DFT results

We ran r2SCAN+rVV10 on the reaction H2O(g) + C2H5* → OH* + C2H6(g) (exchange with a surface group; the molecule's H atom bonds to the surface group's C atom, and the rest of the molecule stays on the surface) at a surface Al atom on AlN(0001) surface, elsewhere covered by H (H on three top atoms in four, a neighbouring Al bears H, 1.00 nm² cell) (remark: the surface rearranged as it relaxed; charges from the smooth valence density) and found that its Bader charge of the reacting Al atom at the transition state is 2.38 e, its Bader charge of the reacting C atom at the transition state is -0.66 e, its Bader charge of the reacting O atom at the transition state is -1.38 e and its Bader charge of the reacting H atom at the transition state is 0.39 e.